Relaxed structures from a DFT study of these cases:
- dicarbonyl(cyclopentadienyl)cobalt adsorbed on a full inhibitor layer of butanethiol (bound by BuSH → C4H9S* + ½ H2; 6.1 per nm²) on bare Cu(111)
- the reaction [C4H9S]* + CoCp(CO)2 → C5H5* + [C4H9S]Co(CO)2 (CoCp(CO)2 = dicarbonyl(cyclopentadienyl)cobalt) at a full inhibitor layer of butanethiol (bound by BuSH → C4H9S* + ½ H2; 6.1 per nm²) on bare Cu(111)
- the reaction CoCp(CO)2 → Co(C5H5)(CO)* + CO* (CoCp(CO)2 = dicarbonyl(cyclopentadienyl)cobalt) at a full inhibitor layer of butanethiol (bound by BuSH → C4H9S* + ½ H2; 6.1 per nm²) on bare Cu(111)
- the reaction CoCp(CO)2 → Co(CO)2* + C5H5* (CoCp(CO)2 = dicarbonyl(cyclopentadienyl)cobalt) at a full inhibitor layer of butanethiol (bound by BuSH → C4H9S* + ½ H2; 6.1 per nm²) on bare Cu(111)
- dicarbonyl(cyclopentadienyl)cobalt adsorbed on a full inhibitor layer of butanethiol (bound by BuSH → C4H9S* + ½ H2; 6.1 per nm²), less one molecule per cell, on bare Cu(111)
- the reaction CoCp(CO)2 → Co(C5H5)(CO)* + CO* (CoCp(CO)2 = dicarbonyl(cyclopentadienyl)cobalt) at a full inhibitor layer of butanethiol (bound by BuSH → C4H9S* + ½ H2; 6.1 per nm²), less one molecule per cell, on bare Cu(111)
- the reaction [C4H9S]* + CoCp(CO)2 → [C4H9S]Co(C5H5)(CO)* + CO (CoCp(CO)2 = dicarbonyl(cyclopentadienyl)cobalt) at a full inhibitor layer of butanethiol (bound by BuSH → C4H9S* + ½ H2; 6.1 per nm²), less one molecule per cell, on bare Cu(111)

They can include metastable forms and reference structures, such as a clean host or a free molecule. Learned potentials proposed many of the starting structures, and made any amorphous part.

A slab (C43CoCu108H86O2S9), relaxed in r2SCAN+rVV10 with the first 54 atoms held:
249
Lattice="13.0813 0 0 -6.5407 11.3288 0 0 0 32.5" pbc="T T F"
Cu 2.907 0 6
Cu 7.267 0 6
Cu 11.628 0 6
Cu 0.727 1.259 6
Cu 5.087 1.259 6
Cu 9.448 1.259 6
Cu -1.454 2.518 6
Cu 2.907 2.518 6
Cu 7.267 2.518 6
Cu 0.727 3.776 6
Cu 5.087 3.776 6
Cu 9.448 3.776 6
Cu -1.454 5.035 6
Cu 2.907 5.035 6
Cu 7.267 5.035 6
Cu -3.634 6.294 6
Cu 0.727 6.294 6
Cu 5.087 6.294 6
Cu -1.454 7.553 6
Cu 2.907 7.553 6
Cu 7.267 7.553 6
Cu -3.634 8.811 6
Cu 0.727 8.811 6
Cu 5.087 8.811 6
Cu -5.814 10.07 6
Cu -1.453 10.07 6
Cu 2.907 10.07 6
Cu 1.454 0 8.056
Cu 5.814 0 8.056
Cu 10.174 0 8.056
Cu -0.727 1.259 8.056
Cu 3.634 1.259 8.056
Cu 7.994 1.259 8.056
Cu 1.454 2.518 8.056
Cu 5.814 2.518 8.056
Cu 10.174 2.518 8.056
Cu -0.727 3.776 8.056
Cu 3.634 3.776 8.056
Cu 7.994 3.776 8.056
Cu -2.907 5.035 8.056
Cu 1.454 5.035 8.056
Cu 5.814 5.035 8.056
Cu -0.727 6.294 8.056
Cu 3.634 6.294 8.056
Cu 7.994 6.294 8.056
Cu -2.907 7.553 8.056
Cu 1.454 7.553 8.056
Cu 5.814 7.553 8.056
Cu -5.087 8.811 8.056
Cu -0.727 8.811 8.056
Cu 3.634 8.811 8.056
Cu -2.907 10.07 8.056
Cu 1.454 10.07 8.056
Cu 5.814 10.07 8.056
Cu 2.164 1.248 10.133
Cu 6.524 1.248 10.135
Cu 10.885 1.247 10.134
Cu -0.006 2.514 10.094
Cu 4.355 2.515 10.093
Cu 8.714 2.514 10.093
Cu 2.177 3.756 10.095
Cu 6.538 3.756 10.095
Cu 10.898 3.755 10.095
Cu -0.016 5.024 10.134
Cu 4.345 5.024 10.134
Cu 8.705 5.024 10.134
Cu -2.186 6.29 10.093
Cu 2.174 6.29 10.093
Cu 6.535 6.291 10.093
Cu -0.003 7.532 10.095
Cu 4.356 7.533 10.095
Cu 8.717 7.532 10.096
Cu -2.196 8.8 10.133
Cu 2.164 8.8 10.135
Cu 6.525 8.8 10.135
Cu -4.367 10.066 10.094
Cu -0.006 10.066 10.092
Cu 4.354 10.066 10.094
Cu -2.184 11.309 10.094
Cu 2.176 11.309 10.094
Cu 6.537 11.308 10.096
Cu 0.732 1.253 12.148
Cu 5.088 1.254 12.149
Cu 9.451 1.253 12.147
Cu -1.447 2.557 12.148
Cu 2.915 2.56 12.146
Cu 7.273 2.558 12.147
Cu 0.733 3.723 12.144
Cu 5.095 3.724 12.144
Cu 9.454 3.722 12.144
Cu -1.45 5.028 12.148
Cu 2.912 5.03 12.148
Cu 7.272 5.03 12.147
Cu -3.626 6.334 12.147
Cu 0.734 6.333 12.148
Cu 5.094 6.336 12.146
Cu -1.445 7.498 12.143
Cu 2.912 7.501 12.145
Cu 7.274 7.499 12.145
Cu -3.629 8.805 12.149
Cu 0.728 8.805 12.148
Cu 5.092 8.806 12.149
Cu -5.807 10.111 12.148
Cu -1.445 10.112 12.143
Cu 2.912 10.111 12.147
Cu -3.625 11.274 12.143
Cu 0.733 11.276 12.143
Cu 5.093 11.275 12.145
S 3.558 1.252 13.918
S 7.925 1.253 13.917
S 12.296 1.253 13.918
S 1.392 5.03 13.918
S 5.749 5.03 13.916
S 10.108 5.029 13.917
S -0.805 8.806 13.916
S 3.574 8.807 13.918
S 7.932 8.807 13.919
H 5.347 2.162 15.246
H 9.708 2.173 15.245
H -1.174 5.924 15.243
H 3.183 5.937 15.247
H 7.545 5.927 15.244
H 0.993 9.701 15.244
H 1.015 0.402 15.27
H 5.359 0.391 15.265
H 9.738 0.403 15.255
H 0.987 2.172 15.26
H -1.18 4.154 15.265
H 3.189 4.167 15.268
H 7.544 4.157 15.261
H -3.358 7.946 15.276
H 0.997 7.93 15.253
H 5.363 7.937 15.274
H -3.366 9.716 15.255
H 5.361 9.708 15.255
C 0.367 1.277 15.365
C 4.72 1.273 15.358
C 9.09 1.278 15.354
C -1.811 5.042 15.358
C 6.911 5.043 15.356
C 2.552 5.051 15.36
C -3.996 8.829 15.366
C 0.362 8.815 15.352
C 4.728 8.823 15.365
C -0.424 8.818 16.65
H 3.279 0.401 16.689
H 7.664 0.384 16.686
H 12.011 0.384 16.685
C -0.425 1.271 16.659
C 3.929 1.284 16.653
C 8.307 1.272 16.653
H -1.101 2.134 16.676
H 7.63 2.134 16.675
H 3.257 2.151 16.66
H 1.102 4.19 16.688
H 5.46 4.185 16.684
H 9.81 4.196 16.682
C -2.597 5.06 16.654
C 1.766 5.062 16.657
C 6.126 5.056 16.654
H -3.244 5.945 16.675
H 1.107 5.939 16.675
H 5.47 5.934 16.674
H -1.087 7.945 16.676
H 3.27 7.964 16.684
H 7.634 7.964 16.691
C -4.786 8.839 16.661
C 3.935 8.835 16.658
H -5.447 9.715 16.677
H -1.083 9.695 16.673
H 3.279 9.714 16.674
H 9.9 0.447 17.843
H 5.471 2.198 17.845
H 9.841 2.193 17.85
H 7.688 5.931 17.849
H 1.146 0.433 17.868
H 5.486 0.451 17.889
C 0.467 1.293 17.895
C 4.816 1.32 17.893
C 9.21 1.297 17.882
H 1.112 2.179 17.86
H -1.051 4.167 17.858
H 3.325 4.196 17.862
H 7.685 4.185 17.857
C -1.702 5.049 17.89
C 2.663 5.068 17.891
C 7.025 5.059 17.886
H -1.028 5.913 17.857
H 3.324 5.941 17.856
H 1.136 7.948 17.853
H -3.227 7.977 17.868
H 5.482 7.96 17.874
C -3.891 8.848 17.896
C 0.472 8.819 17.884
C 4.826 8.838 17.896
H -3.233 9.724 17.861
H 1.129 9.695 17.856
H 5.493 9.706 17.862
C -0.325 1.285 19.196
C 8.428 1.266 19.187
C 4.013 1.351 19.187
H 3.331 2.206 19.206
C -2.494 5.058 19.19
C 1.875 5.071 19.195
C 6.238 5.064 19.189
H 5.571 5.929 19.25
C -4.682 8.849 19.198
C -0.324 8.811 19.183
C 4.03 8.85 19.195
H -0.989 9.678 19.239
H 3.407 0.447 19.298
H 7.83 0.352 19.262
H 12.133 0.389 19.272
H 7.739 2.112 19.263
H -0.989 2.151 19.261
H 1.228 4.191 19.266
H 5.614 4.169 19.278
H 9.932 4.185 19.262
H -3.13 5.945 19.261
H 1.23 5.952 19.263
H -0.953 7.919 19.256
H 3.383 7.971 19.27
H 7.759 7.965 19.271
H -5.331 9.727 19.265
H 3.388 9.735 19.254
H 0.337 1.306 20.066
H 9.094 1.305 20.053
H 4.669 1.435 20.056
H -1.837 5.049 20.062
H 2.538 5.07 20.062
H 6.903 5.094 20.054
H 0.333 8.826 20.056
H -4.021 8.853 20.067
H 4.689 8.855 20.067
H -0.304 11.122 21.046
O 8.639 3.853 21.868
O 4.493 4.199 21.998
C 6.274 0.166 22.056
C 7.751 3.184 22.165
C 5.277 3.393 22.244
H 8.457 0.232 22.5
H 4.136 0.565 22.54
Co 6.434 2.181 22.608
C 7.443 0.4 22.827
C 5.171 0.573 22.849
C 7.054 0.882 24.127
C 5.654 0.991 24.139
H 7.727 1.146 24.927
H 5.045 1.352 24.952

A slab (C39CoCu108H77O2S8), relaxed in r2SCAN+rVV10 with the first 54 atoms held:
235
Lattice="13.0813 0 0 -6.5407 11.3288 0 0 0 30" pbc="T T F"
Cu 2.907 0 6
Cu 7.267 0 6
Cu 11.628 0 6
Cu 0.727 1.259 6
Cu 5.087 1.259 6
Cu 9.448 1.259 6
Cu -1.454 2.518 6
Cu 2.907 2.518 6
Cu 7.267 2.518 6
Cu 0.727 3.776 6
Cu 5.087 3.776 6
Cu 9.448 3.776 6
Cu -1.454 5.035 6
Cu 2.907 5.035 6
Cu 7.267 5.035 6
Cu -3.634 6.294 6
Cu 0.727 6.294 6
Cu 5.087 6.294 6
Cu -1.454 7.553 6
Cu 2.907 7.553 6
Cu 7.267 7.553 6
Cu -3.634 8.811 6
Cu 0.727 8.811 6
Cu 5.087 8.811 6
Cu -5.814 10.07 6
Cu -1.453 10.07 6
Cu 2.907 10.07 6
Cu 1.454 0 8.056
Cu 5.814 0 8.056
Cu 10.174 0 8.056
Cu -0.727 1.259 8.056
Cu 3.634 1.259 8.056
Cu 7.994 1.259 8.056
Cu 1.454 2.518 8.056
Cu 5.814 2.518 8.056
Cu 10.174 2.518 8.056
Cu -0.727 3.776 8.056
Cu 3.634 3.776 8.056
Cu 7.994 3.776 8.056
Cu -2.907 5.035 8.056
Cu 1.454 5.035 8.056
Cu 5.814 5.035 8.056
Cu -0.727 6.294 8.056
Cu 3.634 6.294 8.056
Cu 7.994 6.294 8.056
Cu -2.907 7.553 8.056
Cu 1.454 7.553 8.056
Cu 5.814 7.553 8.056
Cu -5.087 8.811 8.056
Cu -0.727 8.811 8.056
Cu 3.634 8.811 8.056
Cu -2.907 10.07 8.056
Cu 1.454 10.07 8.056
Cu 5.814 10.07 8.056
Cu 2.169 1.247 10.142
Cu 6.529 1.244 10.134
Cu 10.886 1.243 10.138
Cu -0.008 2.501 10.073
Cu 4.357 2.523 10.117
Cu 8.718 2.523 10.105
Cu 2.186 3.747 10.093
Cu 6.521 3.744 10.105
Cu 10.891 3.745 10.094
Cu -0.03 5.024 10.075
Cu 4.356 5.024 10.102
Cu 8.72 5.025 10.103
Cu -2.192 6.304 10.093
Cu 2.185 6.3 10.091
Cu 6.519 6.303 10.104
Cu -0.007 7.546 10.075
Cu 4.358 7.523 10.117
Cu 8.719 7.525 10.105
Cu -2.192 8.807 10.136
Cu 2.171 8.803 10.139
Cu 6.53 8.805 10.133
Cu -4.36 10.063 10.093
Cu 0.003 10.065 10.103
Cu 4.364 10.065 10.095
Cu -2.177 11.315 10.096
Cu 2.182 11.316 10.096
Cu 6.544 11.312 10.105
Cu 5.091 1.279 12.148
Cu -1.434 2.567 12.141
Cu 0.723 3.801 12.082
Cu -1.444 5.028 12.088
Cu 2.859 5.027 12.099
Cu 7.277 5.026 12.059
Cu 0.725 6.252 12.082
Cu -1.434 7.487 12.144
Cu -3.626 8.786 12.147
Cu 5.09 8.774 12.144
Cu -5.806 10.115 12.144
Cu -1.444 10.118 12.147
Cu 2.911 10.118 12.133
Cu -3.63 11.265 12.135
Cu 0.736 11.265 12.143
Cu 0.722 1.286 12.161
Cu 9.453 1.271 12.153
Cu 2.871 2.598 12.19
Cu 7.268 2.584 12.156
Cu 5.084 3.781 12.208
Cu 9.472 3.761 12.186
Cu -3.609 6.294 12.189
Cu 5.085 6.27 12.211
Cu 2.872 7.454 12.187
Cu 7.266 7.468 12.153
Cu 0.725 8.769 12.157
Cu 5.096 11.262 12.153
S 3.567 1.241 13.885
S 12.252 1.249 13.922
S 7.914 1.266 13.9
S -0.814 8.796 13.921
S 3.56 8.806 13.881
S 7.925 8.779 13.895
S 9.973 5.028 14.049
S 4.983 5.021 14.121
H 7.177 4.143 14.647
H -0.897 4.181 14.574
H -0.949 5.953 14.641
H 7.164 5.913 14.669
C -1.478 5.039 14.927
C 6.615 5.02 14.983
H 1.004 0.391 15.234
H 5.396 0.538 15.274
H 9.76 0.562 15.275
H 0.916 2.154 15.316
H 5.182 2.302 15.294
H 9.536 2.322 15.316
H -3.523 7.721 15.295
H 5.174 7.712 15.265
H 0.911 7.796 15.28
H -3.306 9.481 15.263
H 5.419 9.472 15.25
H 1.036 9.559 15.261
C 0.325 1.236 15.372
C 4.663 1.343 15.371
C 9.019 1.359 15.382
C -4.042 8.681 15.368
C 0.34 8.724 15.369
C 4.673 8.679 15.35
C -1.656 4.97 16.431
C 6.468 5.001 16.493
H 3.272 0.292 16.617
H 7.684 0.259 16.65
C 3.845 1.228 16.642
C -4.846 8.805 16.648
C 3.871 8.798 16.631
H 3.334 9.756 16.635
H 12.041 0.196 16.657
C -0.47 1.134 16.661
C 8.21 1.221 16.657
H 11.869 1.939 16.699
H 3.11 2.04 16.679
H 7.433 1.994 16.689
H -2.24 4.081 16.696
H -1.187 7.986 16.69
H 3.11 8.011 16.659
H 7.454 8.037 16.67
C -0.453 8.8 16.66
H -1.032 9.732 16.669
H -5.368 9.77 16.657
H 0.261 4.061 16.755
H 5.919 4.105 16.807
H 8.442 4.208 16.778
H -2.235 5.834 16.782
H 0.287 5.804 16.845
H 5.864 5.856 16.82
H 8.364 5.945 16.825
C -0.302 4.924 17.128
C 7.841 5.042 17.156
H 1.201 0.438 17.827
H 5.489 0.491 17.82
H 9.903 0.596 17.83
H -3.167 9.429 17.84
H 5.559 9.439 17.806
H 1.205 9.513 17.832
C 0.413 1.193 17.904
C 4.708 1.255 17.901
C 9.081 1.316 17.908
H 0.929 2.16 17.937
H 9.551 2.307 17.945
H -3.476 7.707 17.892
H 5.235 7.722 17.902
H 0.965 7.784 17.926
C -3.971 8.686 17.892
C 0.431 8.742 17.903
C 4.75 8.704 17.875
H 5.234 2.215 17.963
O 3.267 5.37 17.989
C -0.43 4.843 18.64
C 7.778 4.991 18.674
H -1.047 3.989 18.933
H 7.369 4.04 19.018
H -0.904 5.743 19.044
H 3.357 0.081 19.128
H 0.546 4.727 19.114
H 8.769 5.107 19.121
C 3.33 5.232 19.13
H 7.137 5.783 19.072
H 7.865 0.063 19.195
C -0.372 0.983 19.193
C 3.898 1.03 19.172
C 8.298 1.067 19.19
C -4.757 8.864 19.184
C -0.362 8.929 19.19
C 3.968 8.922 19.163
H -5.231 9.849 19.223
H -0.892 9.886 19.187
H 3.497 9.909 19.177
H 5.7 11.324 19.212
H 11.911 1.722 19.294
H 3.161 1.826 19.315
H 7.476 1.777 19.299
H -1.113 8.143 19.31
H 7.532 8.116 19.266
H 3.176 8.175 19.268
H 4.618 8.845 20.037
H 4.541 1.011 20.054
H 0.275 1.063 20.07
H 8.936 1.159 20.072
H -4.113 8.769 20.061
H 0.287 8.918 20.069
H 1.128 6.684 20.564
O 5.689 3.347 20.833
C 4.764 4.032 20.809
Co 3.376 5.038 20.836
C 1.731 6.171 21.298
H 0.724 4.171 21.445
C 1.511 4.835 21.765
H 3.268 7.71 21.838
C 2.866 6.72 21.975
C 2.546 4.538 22.673
C 3.386 5.705 22.802
H 2.702 3.597 23.176
H 4.271 5.773 23.415

A slab (C39CoCu108H77O2S8), relaxed in r2SCAN+rVV10 with the first 54 atoms held:
235
Lattice="13.0813 0 0 -6.5407 11.3288 0 0 0 30" pbc="T T F"
Cu 2.907 0 6
Cu 7.267 0 6
Cu 11.628 0 6
Cu 0.727 1.259 6
Cu 5.087 1.259 6
Cu 9.448 1.259 6
Cu -1.454 2.518 6
Cu 2.907 2.518 6
Cu 7.267 2.518 6
Cu 0.727 3.776 6
Cu 5.087 3.776 6
Cu 9.448 3.776 6
Cu -1.454 5.035 6
Cu 2.907 5.035 6
Cu 7.267 5.035 6
Cu -3.634 6.294 6
Cu 0.727 6.294 6
Cu 5.087 6.294 6
Cu -1.454 7.553 6
Cu 2.907 7.553 6
Cu 7.267 7.553 6
Cu -3.634 8.811 6
Cu 0.727 8.811 6
Cu 5.087 8.811 6
Cu -5.814 10.07 6
Cu -1.453 10.07 6
Cu 2.907 10.07 6
Cu 1.454 0 8.056
Cu 5.814 0 8.056
Cu 10.174 0 8.056
Cu -0.727 1.259 8.056
Cu 3.634 1.259 8.056
Cu 7.994 1.259 8.056
Cu 1.454 2.518 8.056
Cu 5.814 2.518 8.056
Cu 10.174 2.518 8.056
Cu -0.727 3.776 8.056
Cu 3.634 3.776 8.056
Cu 7.994 3.776 8.056
Cu -2.907 5.035 8.056
Cu 1.454 5.035 8.056
Cu 5.814 5.035 8.056
Cu -0.727 6.294 8.056
Cu 3.634 6.294 8.056
Cu 7.994 6.294 8.056
Cu -2.907 7.553 8.056
Cu 1.454 7.553 8.056
Cu 5.814 7.553 8.056
Cu -5.087 8.811 8.056
Cu -0.727 8.811 8.056
Cu 3.634 8.811 8.056
Cu -2.907 10.07 8.056
Cu 1.454 10.07 8.056
Cu 5.814 10.07 8.056
Cu 2.171 1.248 10.141
Cu 6.529 1.246 10.137
Cu 10.886 1.246 10.142
Cu -0.009 2.503 10.074
Cu 4.358 2.524 10.117
Cu 8.719 2.526 10.11
Cu 2.186 3.749 10.093
Cu 6.523 3.746 10.106
Cu 10.891 3.745 10.101
Cu -0.029 5.026 10.074
Cu 4.356 5.026 10.1
Cu 8.72 5.026 10.106
Cu -2.192 6.305 10.097
Cu 2.185 6.302 10.092
Cu 6.522 6.304 10.104
Cu -0.008 7.547 10.075
Cu 4.359 7.525 10.115
Cu 8.72 7.525 10.109
Cu -2.192 8.807 10.138
Cu 2.172 8.805 10.138
Cu 6.53 8.806 10.132
Cu -4.359 10.064 10.092
Cu 0.004 10.066 10.103
Cu 4.364 10.068 10.094
Cu -2.176 11.316 10.096
Cu 2.182 11.319 10.096
Cu 6.544 11.315 10.101
Cu 0.724 3.802 12.084
Cu -1.438 5.028 12.09
Cu 2.861 5.028 12.099
Cu 7.274 5.027 12.063
Cu 0.725 6.252 12.084
Cu -1.434 7.486 12.15
Cu 5.087 8.777 12.141
Cu -5.809 10.119 12.135
Cu -1.443 10.116 12.147
Cu 2.913 10.12 12.132
Cu -3.63 11.263 12.134
Cu 0.736 11.264 12.143
Cu 0.725 1.288 12.156
Cu 5.089 1.278 12.151
Cu 9.453 1.274 12.157
Cu -1.432 2.567 12.154
Cu 2.872 2.598 12.188
Cu 7.268 2.585 12.16
Cu 5.085 3.779 12.204
Cu 9.473 3.765 12.197
Cu -3.609 6.292 12.197
Cu 5.087 6.273 12.204
Cu 2.874 7.455 12.184
Cu 7.265 7.47 12.156
Cu -3.628 8.785 12.15
Cu 0.727 8.769 12.155
Cu 5.096 11.266 12.152
S 3.556 1.235 13.888
S 12.277 1.235 13.923
S 7.904 1.257 13.902
S -0.803 8.793 13.92
S 3.553 8.805 13.882
S 7.91 8.795 13.892
S 4.96 5.027 14.107
S 9.91 5.034 14.071
H -0.954 4.191 14.586
H 7.141 4.154 14.706
H -1.018 5.963 14.681
H 7.113 5.923 14.765
C -1.542 5.04 14.949
C 6.557 5.019 15.034
H 1.022 0.383 15.244
H 5.22 7.721 15.216
H 5.385 0.497 15.261
H 9.752 0.515 15.256
H 0.922 2.146 15.334
H 5.193 2.263 15.298
H 9.544 2.277 15.322
H -3.528 7.717 15.265
H 0.908 7.765 15.275
C 4.685 8.667 15.336
H -3.307 9.478 15.254
H 1.049 9.527 15.271
H 5.403 9.488 15.255
C 0.337 1.223 15.382
C 4.662 1.31 15.369
C 9.02 1.318 15.378
C -4.044 8.678 15.354
C 0.345 8.697 15.371
C -1.733 4.944 16.45
C 6.312 4.962 16.529
H 7.677 0.217 16.64
H 3.272 0.26 16.617
C 3.849 1.193 16.644
H 3.175 7.889 16.642
C 3.891 8.718 16.626
C -4.84 8.784 16.639
H 12.052 0.171 16.657
C -0.461 1.11 16.669
C 8.216 1.173 16.656
H 11.876 1.913 16.712
H 3.12 2.01 16.689
H 7.449 1.954 16.702
H -2.321 4.05 16.692
H -1.183 7.956 16.689
H 7.464 8.011 16.654
C -0.449 8.77 16.662
H 3.301 9.643 16.651
H -5.369 9.745 16.663
H -1.028 9.702 16.673
H 0.18 4.026 16.78
H 5.748 4.055 16.777
H -2.316 5.801 16.811
H 5.671 5.799 16.831
H 0.205 5.767 16.906
H 8.259 4.171 16.984
H 8.166 5.91 17.064
C -0.387 4.881 17.163
C 7.618 4.995 17.315
H 1.212 0.407 17.83
H 5.5 0.449 17.81
H 9.892 0.492 17.823
H -3.172 9.415 17.842
H 5.54 9.445 17.804
H 1.206 9.486 17.836
C 0.421 1.161 17.913
C 4.718 1.211 17.899
C 9.096 1.24 17.902
H 9.6 2.214 17.934
H -3.444 7.687 17.856
H 5.34 7.709 17.857
H 0.976 7.756 17.921
C -3.96 8.655 17.878
C 0.436 8.71 17.904
C 4.785 8.653 17.86
H 0.937 2.127 17.954
H 5.243 2.171 17.966
O 3.23 4.696 18.145
C -0.533 4.769 18.672
C 7.388 4.908 18.816
H -1.167 3.919 18.939
H 3.384 0.021 19.13
H 6.902 3.967 19.081
H -0.996 5.667 19.093
H 7.83 0.045 19.198
C -0.361 0.938 19.201
C 3.915 0.977 19.172
C 8.313 1.025 19.191
H 0.435 4.625 19.154
H 6.736 5.715 19.165
H 3.27 7.971 19.247
H 7.569 8.006 19.246
C -4.749 8.785 19.174
C 4.002 8.778 19.158
C -0.358 8.886 19.192
H 3.459 9.727 19.204
H -5.258 9.751 19.229
H -0.895 9.838 19.194
H 5.711 11.279 19.212
H 11.921 1.675 19.31
H 3.167 1.761 19.318
H 7.529 1.776 19.31
C 3.252 4.772 19.294
H -1.103 8.094 19.309
H 8.324 4.967 19.378
H -4.099 8.7 20.048
H 4.665 8.726 20.026
H 0.287 1.011 20.077
H 4.559 0.965 20.053
H 8.963 1.083 20.067
H 0.291 8.874 20.071
H 1.154 6.627 20.453
Co 3.262 4.864 21.009
C 4.659 3.879 21.149
O 5.59 3.212 21.264
C 1.677 6.144 21.265
H 0.522 4.235 21.519
C 1.336 4.87 21.832
H 3.282 7.62 21.771
C 2.804 6.673 21.96
C 2.285 4.588 22.829
C 3.202 5.699 22.902
H 2.34 3.69 23.424
H 4.052 5.764 23.563
